{"compound": "cubic Co7Ni", "space_group": "Fm-3m", "method": "r2SCAN", "site magnetic moment (max.) [μB]": 1.98, "magnetization [T]": 1.85, "modulus of the electron spin polarization P(EF) [%]": 68, "energy of the lowest non-ferromagnetic order relative to the ferromagnetic state [meV per magnetic atom]": 117}
{"compound": "Ti2GeO2", "space_group": "C2/m", "method": "r2SCAN", "remark": "the magnetic order is undecided", "site magnetic moment (max.) [μB]": 0.43, "magnetization [T]": 0.05, "modulus of the electron spin polarization P(EF) [%]": 6, "energy of the lowest non-ferromagnetic order relative to the ferromagnetic state [meV per magnetic atom]": 0.0}
{"compound": "triclinic Co7TaO12", "space_group": "P1", "method": "r2SCAN+U", "site magnetic moment (max.) [μB]": 2.97, "magnetization [T]": 0.12, "energy of the lowest non-ferromagnetic order relative to the ferromagnetic state [meV per magnetic atom]": -26}
{"compound": "orthorhombic NbFe2Rh3", "space_group": "Cmmm", "method": "r2SCAN", "remark": "the magnetic order is undecided", "site magnetic moment (max.) [μB]": 3.00, "magnetization [T]": 0.77, "modulus of the electron spin polarization P(EF) [%]": 22, "energy of the lowest non-ferromagnetic order relative to the ferromagnetic state [meV per magnetic atom]": 0.0}
{"compound": "Sr2CoRuO6", "space_group": "C2/m", "method": "r2SCAN+U", "site magnetic moment (max.) [μB]": 2.92, "magnetization [T]": 0.00}
{"compound": "triclinic W4CrFePtCu", "space_group": "P-1", "method": "r2SCAN", "site magnetic moment (max.) [μB]": 3.23, "magnetization [T]": 0.20, "modulus of the electron spin polarization P(EF) [%]": 11, "energy of the lowest non-ferromagnetic order relative to the ferromagnetic state [meV per magnetic atom]": -109}
{"compound": "monoclinic Mn2F5", "space_group": "C2/m", "method": "r2SCAN+U", "site magnetic moment (max.) [μB]": 4.09, "magnetization [T]": 0.00, "energy of the lowest non-ferromagnetic order relative to the ferromagnetic state [meV per magnetic atom]": -8.4}
{"compound": "trigonal Co2Zr2TaN5", "space_group": "P-3m1", "method": "r2SCAN", "remark": "the magnetic order is undecided", "site magnetic moment (max.) [μB]": 1.83, "magnetization [T]": 0.36, "modulus of the electron spin polarization P(EF) [%]": 90, "energy of the lowest non-ferromagnetic order relative to the ferromagnetic state [meV per magnetic atom]": 0.0}
{"compound": "tetragonal Mn17Co10SnSi8", "space_group": "I4/mmm", "method": "r2SCAN", "site magnetic moment (max.) [μB]": 3.52, "magnetization [T]": 0.81, "modulus of the electron spin polarization P(EF) [%]": 100}
{"compound": "tetragonal TiIn2C", "space_group": "P4/mmm", "method": "r2SCAN", "site magnetic moment (max.) [μB]": 0.40, "magnetization [T]": 0.00, "modulus of the electron spin polarization P(EF) [%]": 0.00, "energy of the lowest non-ferromagnetic order relative to the ferromagnetic state [meV per magnetic atom]": -5}
{"compound": "tetragonal Li2V3O5", "space_group": "P41", "method": "r2SCAN+U", "site magnetic moment (max.) [μB]": 1.87, "magnetization [T]": 0.00, "energy of the lowest non-ferromagnetic order relative to the ferromagnetic state [meV per magnetic atom]": -113}
{"compound": "tetragonal Sr2TaP2", "space_group": "P-421m", "method": "r2SCAN", "remark": "the magnetic order is undecided", "site magnetic moment (max.) [μB]": 0.08, "magnetization [T]": 0.02, "modulus of the electron spin polarization P(EF) [%]": 22}
{"compound": "Sc16NiGa6Al9", "space_group": "Fm-3m", "method": "r2SCAN", "site magnetic moment (max.) [μB]": 0.79, "magnetization [T]": 0.00, "modulus of the electron spin polarization P(EF) [%]": 0.00, "energy of the lowest non-ferromagnetic order relative to the ferromagnetic state [meV per magnetic atom]": -36}
{"compound": "CaCuMgVSe4", "space_group": "P21/m", "method": "r2SCAN", "remark": "the magnetic order is undecided", "site magnetic moment (max.) [μB]": 1.94, "magnetization [T]": 0.14, "modulus of the electron spin polarization P(EF) [%]": 100, "energy of the lowest non-ferromagnetic order relative to the ferromagnetic state [meV per magnetic atom]": 0.0}
{"compound": "MnF3", "space_group": "C2/c", "method": "HSE06+D3", "remark": "the magnetic order is undecided", "site magnetic moment (max.) [μB]": 3.25, "magnetization [T]": 0.00, "energy of the lowest non-ferromagnetic order relative to the ferromagnetic state [meV per magnetic atom]": -1, "experiment": "ordered moment 4 μB (monoclinic, for Mn, 4.2 K)"}
{"compound": "CoFe3In3SnO12", "space_group": "P63mc", "method": "r2SCAN+U", "site magnetic moment (max.) [μB]": 3.81, "magnetization [T]": 0.00, "energy of the lowest non-ferromagnetic order relative to the ferromagnetic state [meV per magnetic atom]": -152}